Computed values

With r²SCAN, we obtain for a periodically ordered alloy containing 1 Ca_Ru per 16 Ru lattice sites in Ru (P63/mmc, no. 194) (neutral Ru15Ca cell of symmetry P-6m2, in tension along [0001], other stresses relaxed) (remark: run without spin, though a magnetic state lies lower at the highest stress) a distance between the Ru-Ru neighbours that the load stretches most (at 0% tensile strain) of 2.689 Å, a distance between the Ru-Ru neighbours that the load stretches most (at 1% tensile strain) of 2.709 Å, a distance between the Ru-Ru neighbours that the load stretches most (at 2.5% tensile strain) of 2.745 Å, a distance between the Ru-Ru neighbours that the load stretches most (at 5% tensile strain) of 2.814 Å, a distance between the Ru-Ru neighbours that the load stretches most (at 7.5% tensile strain) of 2.903 Å and a distance between the Ru-Ru neighbours that the load stretches most (at 10% tensile strain) of 3.003 Å.